Computed values

When the point defect Co<sub>i</sub> in 4H-silicon carbide (spin state with total moment 2 μB for defect charge +1 and 1 μB for defect charge 0, metastable form of the defect at charge +1) is calculated with r2SCAN meta-GGA (remark: one charge is never the lowest (negative U); this method missed its lab check), the charge-state transition level (1+/0) referenced to the VBM is 0.97 eV and the charge-state transition level (1+/0) under the CBM is 1.64 eV.

We ran HISS on the point defect Cd<sub>i</sub> in silicon (spin state with total moment 1 μB for defect charge +1 and 0 μB for defect charge 0, metastable form of the defect at charge +1) (remark: one charge is never the lowest (negative U); this method missed its lab check) and found that its charge-state transition level (1+/0) referenced to the VBM is 0.28 eV and its charge-state transition level (1+/0) under the CBM is 1.14 eV.

We ran HSE06 hybrid DFT on Sb on Sn's site beside a vacancy of S in free-standing monolayer 1T-SnS2 (remark: the defect holds the carrier little better than the perfect sheet does; such values missed their lab check) and found that its charge-state transition level (2+/1+) referenced to the VBM is -0.04 eV, its charge-state transition level (2+/1+) under the CBM is 2.56 eV and its position of the +2/+1 defect transition level relative to E<sub>vac</sub> is -7.48 eV.

When the point defect Ca<sub>Hf</sub> in monoclinic hafnium oxide (spin magnetic moments of 1 and 0 μB in charge states -1 and -2, respectively) is calculated with r2SCAN meta-GGA (remark: one charge is never the lowest (negative U); this method missed its lab check), the charge-state transition level (1-/2-) referenced to the VBM is 0.28 eV and the charge-state transition level (1-/2-) under the CBM is 4.31 eV.